Calculations on the oxygen–fluorine complex (O_i–F_i) in silicon (Si) (charge +1, C1 but nearly Cs symmetry, atom: the defect's O, with 2 Si as neighbours) with DFT-r2SCAN yield an angle between two O–Si bonds at the central oxygen atom of 134 degrees.